Computed values

Task: estimate the r2SCAN result for Zr3IrAl3Si2 in P-62m.
Answer: Si 3p electron count per atom (filled states) 3.0 and occupied Si 3p band center relative to the Fermi level -3.78 eV

Q: What does r2SCAN give for AgIrAsO6 in P-31c?
A: The As 4p electron count per atom (filled states) is 1.1, the occupied As 4p band center relative to the Fermi level is -6.57 eV, the O 2p electron count per atom (filled states) is 4.8 and the occupied O 2p band center relative to the Fermi level is -4.09 eV.

Q: What does r2SCAN give for CaIr2Al2 in P4/mbm?
A: The Ir 5d electron count per atom (filled states) is 8.3, the occupied Ir 5d band center relative to the Fermi level is -2.97 eV, the Al 3p electron count per atom (filled states) is 2.3 and the occupied Al 3p band center relative to the Fermi level is -4.03 eV.

Task: estimate the r2SCAN+U result for FeInO3 in Pnma.
Answer: O 2p electron count per atom (filled states) 5.0 and centre of gravity of the occupied O 2p states with respect to the top of the valence band -2.76 eV